compound & space group & system & method & result \\
\hline
Ti8VReOs2B12 & Pmmm & partner: Cu(111) & DFT-r2SCAN & adhesion work on the Cu(111) surface (r2SCAN meta-GGA) 3.00 J/m^2; wetting ratio with the copper (111) surface calculated using the r²SCAN meta-GGA 0.96; γ$_{int}$ with Cu(111) (r2SCAN) 1.87 J/m^2 \\
InMg$_{2}$BiO$_{6}$ & R3, No. 146 & - & an estimate of the branch point (r2SCAN) & charge neutrality level (CNL) measured from the top of the valence band 3.23 eV \\